Calculated properties

According to GGA-PBEsol, the (100) Rh3W surface (I4/mmm, tetragonal) (film thickness 7.6 Å) has a workfunction of 5.0 eV.

According to r²SCAN+rVV10, TiZrGe (P-62m, hexagonal) has a density of electronic states g(E) within roughly 0.4 eV on either side of the Fermi level of 0.678 states/eV per atom.

At the r2SCAN meta-GGA level, Bi2Ag5MgSe8 (P-42m, tetragonal) (middle one of the dopant pairs) shows a d_min(Mg–Mg) of 6.117 Å.

At the r2SCAN meta-GGA level, NiGa2O4 (I41/amd) shows a density of electronic states g(E) within roughly 0.4 eV on either side of the Fermi level of 0.430 states/eV per atom, a spin polarization ratio near the Fermi energy of -100 % and a max. atomic spin moment ms of 1.637 Bohr magnetons.